Q: What does vdW-DF2 give for Mn2Co3Si [Cmmm]?
A: The electronic density of states near the Fermi level (within about 0.4 eV) is 0.545 states/eV per atom, the spin polarization near E_F is 73.20 % and the maximum local spin moment is 3.063 μ_B.

Task: estimate the HLE17 result for a freestanding sheet of In₂Sb₄Te₉ [Cm, #8] (1 ML).
Answer: theoretical band gap 0.8 eV

Task: estimate the r²SCAN+D3(BJ) result for phosphorus replacing selenium (site 1 of 4) in HfPt₄S₂Se₈ [P3̄m1, #164] (doped with 12.5% phosphorus).
Answer: theoretical energy gap between occupied and unoccupied states 0.000 eV

Task: estimate the PET-OMat-S (machine-learned potential) result for a neutral antimony interstitial in HfMoSb₄ [Cm, #8] (48-atom simulation cell, with respect to the elemental phases).
Answer: formation energy E_f 3.5 eV

Q: What does PET-MAD-S 1.6 (machine-learned potential) give for Sc₅Bi₄Te [I4/m, #87]?
A: The C44 is 21.03 GPa, the Poisson's ratio (Voigt–Reuss–Hill average) is 0.273, the isotropic aggregate V_P is 3.705 km/s, the shear sound speed (polycrystalline) is 2.070 km/s and the Debye temperature Θ_D from the average sound velocity is 228.8 K.

Q: What does HSE06 hybrid DFT give for Cl substituting for Te (site 3 of 3) in La6GeTe5 [C2/m] (1 in 15)?
A: The substitutional energy is 0.4 eV.

Task: estimate the DFT (PBEsol) result for the (001) surface of Y2HfO5 [Cmcm] (16.1 Å film).
Answer: EA 1.2 eV

Task: estimate the DFT (PBEsol) result for TiPdZn₂(110) [F4̄3m, #216] (6.5-Å-thick slab).
Answer: work function φ 4.3 eV

Task: estimate the DFT-LDA result for Al7GeC4O4 [Cm] (close pair) (remark: doubtful: it includes the strain energy of another functional's geometry).
Answer: defect–defect interaction energy (negative if attractive) -0.672 eV

Q: What does DFT (PBEsol) give for SrMg₂Zn₂In₂ [R3̄m, #166]?
A: The theoretical band gap is 0.0 eV.

Q: What does r2SCAN meta-GGA give for La₃InGe [Fmmm, #69]?
A: The electronic density of states near the Fermi level (within about 0.4 eV) is 0.794 states/eV per atom.

Task: estimate the HSE06 hybrid DFT result for NiTi₂O₅(001) [Cmcm, #63] (4.9-Å-thick slab).
Answer: theoretical band gap 4.4 eV

Task: estimate the DFT (PBEsol) result for SrPtAgGa₂ [P4/nmm, #129].
Answer: electronic density of states near the Fermi level (within about 0.2 eV) 0.525 states/eV per atom

Task: estimate the DFT (PBEsol) result for GaBP₂ [P3m1, #156].
Answer: bulk elastic modulus 110 GPa

Task: estimate the DFT (PBEsol) result for the (110) surface of Ta4WCr [P4/mmm] (6.7 Å film).
Answer: work function φ 4.8 eV

Task: estimate the vdW-DF3-opt2 result for a neutral missing zirconium atom (next to 1 Hf, 12 Zn and 3 Zr) in HfZr₂NbZn₈ [Cm, #8] (cell size N_atoms = 36).
Answer: electronic density of states near the Fermi level (within about 0.4 eV) 0.815 states/eV per atom

Q: What does r2SCAN meta-GGA give for Zr substituting for Sc (6-fold site) in Sc7Cl12 [R-3] (1 in 14)?
A: The cell parameter a is 12.98 Å, the lattice parameter c is 8.663 Å, the ⟨d⟩ from the doped site to its 6 NNs is 2.620 Å and the ΔV/V (per-atom volumes) is -0.453 %.

Task: estimate the HISS+SOC result for a (100)-oriented film of BaCaZn (approximately 14 Å thick, indexed in the ordered unit cell, with Mg on the outermost Ca sites).
Answer: theoretical band gap 0.0 eV

Task: estimate the DFT (PBEsol) result for Y substituting for U in UIr2 [Fd-3m] (1 in 8) (remark: doubtful).
Answer: total magnetization of the cell 7.604 μ_B

Task: estimate the PBEsol+DMFT result for a freestanding sheet of Pt₂PdSe₆ [P3̄1m, #162] (1 ML).
Answer: largest screened d-shell local moment in the paramagnetic phase 0.000 μ_B and max. instantaneous d moment 0.975 μ_B

Task: estimate the HSE06 hybrid DFT result for a (101)-oriented film of ZrCo₂Ni₄ (approximately 11 Å thick, indexed in the ordered unit cell, with Pt on the outermost Ni sites).
Answer: electronic density of states near the Fermi level (within about 0.2 eV) 0.350 states/eV per atom, spin polarization near E_F -26.17 % and maximum local spin moment 2.290 μ_B

Q: What does HSE06+D3(BJ) give for Al3GaTeSeS2 [Cm] (remark: doubtful: it includes the strain energy of another functional's geometry)?
A: The enthalpy of mixing ΔH_mix from the Cm end members Ga₄TeSeS₂ and Al₄TeSeS₂ is -27.53 meV per atom.

Q: What does HSE06 hybrid DFT give for Ra₂LuMoO₆(110) [Fm3̄m, #225] (5.9-Å-thick slab)?
A: The electronic density of states near the Fermi level (within about 0.2 eV) is 0.476 states/eV per atom.

Task: estimate the PET-OMat-S (machine-learned potential) result for Sc₂MnRh₃ [Cmmm, #65].
Answer: atomic volume 16 Å³/atom